Calculated properties

In2GaPAs2 [P-4m2]
functional: PBEsol
heat of formation: -0.22 eV/atom